First-principles data

| formula | case | theory | remark | energy change on ligand uptake [eV] |
|---|---|---|---|---|
| amorphous HfF₄ model | reaction Hf* + CO(g) → Hf(CO)* at a top Hf atom (originally bonded to 6 F), lateral cell area of 1.39 nm² | r²SCAN+rVV10 | not checked against measurements; one site of one small amorphous model | -0.57 |
| HfO₂(1̄11) (monoclinic, chlorinated surface, 9.2 Cl/nm²) | reaction Hf* + CH3CN(g) → Hf(CH3CN)* at a top Hf atom (originally bonded to 4 O and 3 Cl), lateral cell area of 1.31 nm² | RPBE//r²SCAN+rVV10 | not checked against measurements; includes the strain of a crowded layer; may include a rearrangement of the surface | -2.87 |
| LaF3(0001) | reaction La* + CH3CN(g) → La(CH3CN)* at a top La atom (originally bonded to 9 F), 1.33 nm² cell | ωB97M-V//r²SCAN+rVV10 | not checked against measurements | -0.67 |
| Cu(111) with an adatom | reaction CuCl* + pyridine(g) → CuCl(py)* (py = pyridine) at the added Cu atom (originally bonded to 3 Cu), lateral cell area of 1.37 nm² | r²SCAN+rVV10 | not checked against measurements | -1.53 |
| fluorine-passivated β-Ga₂O₃(010) with 11.6 fluorine atoms per nm² | reaction Ga* + F* + SiH4(g) → GaH* + SiH3F(g) at a top Ga atom (originally bonded to 3 F and 2 O), lateral cell area of 1.37 nm² | HSE06-D3(BJ)//r²SCAN+rVV10 | not checked against measurements; a state may be metastable; the surface is metastable, as it has a lower form | -0.51 |
| β-ZrF₄ (100) surface | reaction Zr* + F* + HNMe2(g) → Zr(NMe2)* + HF(g) at a top Zr atom (originally bonded to 6 F), lateral cell area of 1.54 nm² | rev-vdW-DF2//r²SCAN+rVV10 | not checked against measurements | 0.64 |
| amorphous AlOF model | reaction AlH* + F* + H2(g) → AlH2* + HF(g) at a top Al atom (originally bonded to 4 F and 2 O), on a reconstructed surface, cell area 1.39 nm² | ωB97M-V//r²SCAN+rVV10 | not checked against measurements; a state may be metastable; one site of one small amorphous model | 2.15 |
| α-Al₂O₃(0001) slab with a fluorinated surface holding 15.3 F per nm² | reaction Al* + F* + HCl(g) → AlCl* + HF(g) at a top Al atom (originally bonded to 3 O and 3 F), lateral cell area of 1.37 nm² | r²SCAN+rVV10 | not checked against measurements | 1.15 |
| clean Y₂O₃(111), bixbyite (D5_3) structure | reaction Y* + Hhfac(g) → Y(hfac)* + H* (on O) at a top Y atom (originally bonded to 5 O), lateral cell area of 1.94 nm² | RPBE//r²SCAN+rVV10 | not checked against measurements; a state may be metastable | -1.63 |
| fluorinated bixbyite In2O3(111), with 3.4 F per nm² | reaction In* + F* + SiI4(g) → InI* + SiFI3(g) at a top In atom (originally bonded to 3 O and 3 F), 1.78 nm² cell | HSE06-D3(BJ)//r²SCAN+rVV10 | not checked against measurements | -1.34 |
| β-ZrF4(100) with one added ZrF4 unit | reaction Zr(py)* + pyridine(g) → Zr(py)2* (py = pyridine) at the added Zr atom (originally bonded to 6 F), 1.54 nm² cell | ωB97M-V//r²SCAN+rVV10 | not checked against measurements; a state may be metastable; crowded by its periodic images | -1.40 |
| α-AlF3(01-12) at its fivefold site | reaction Al* + F* + HCOOH(g) → Al(HCOO)* + HF(g) at a top Al atom (originally bonded to 5 F), 1.92 nm² cell | ωB97M-V//r²SCAN+rVV10 | not checked against measurements | -1.13 |